DFT results

At the r²SCAN+rVV10 level, the band of the wag of NH2 bonded to Ge (mixed with the Ge-N stretch of NH2 bonded to Ge; one mode per cell) at the reacting site after the step NH3(g) → NH2* + H* (at neighbouring atoms of two dimers in one row (bare Ge and bare Ge)) on bare silicon (001) surface with a 2×1 reconstruction (cell covering 2.4 square nanometres) (remark: the product may have lower forms) shows a share of the named motion in the band of 53 %. According to r²SCAN+rVV10, the band of the up-and-down vibration of H bonded to three Mo (mixed with the in-plane vibration of H bonded to three Mo; one mode per cell) at the reacting site after the step H2O → OH* + H* (H2O dissociates at a bond to H) on bare molybdenum (110) substrate (cell covering 1.1 square nanometres) (remark: the product may have lower forms) has a share of the named motion in the band of 56 %. At the r²SCAN+rVV10 level, the band of the rock of CH2 bonded to C and Si (mixed with the rock of CH3 bonded to C; rock of CH2 bonded to two C; one mode per cell) at the reacting site before the step O-H* + O-Si(nPr)Cl2* → (O)2Si(nPr)Cl* + HCl (earlier: Si(nPr)Cl3 binds at O-H and loses Cl as HCl) on a-SiO2 terminated by OH at an areal density of 4.1 nm⁻² (cell covering 1.5 square nanometres) (remark: one small patch, and a learned potential made the glass) shows a share of the named motion in the band of 32 %. At the r²SCAN+rVV10 level, the band of the bend of OH bonded to two Hf (mixed with the Hf-O stretch of OH bonded to two Hf; the lower in wavenumber of 2 such; one mode per cell) at the reacting site before the step O-HfCl3* + H2O → O-HfCl2(OH)* + HCl (earlier: HfCl4 binds at O-H and loses Cl as HCl) on hydroxylated monoclinic HfO2(-111), with 2.3 terminal OH and 2.3 bridging OH per nm² (1.3 nm² cell) shows a share of the named motion in the band of 62 %.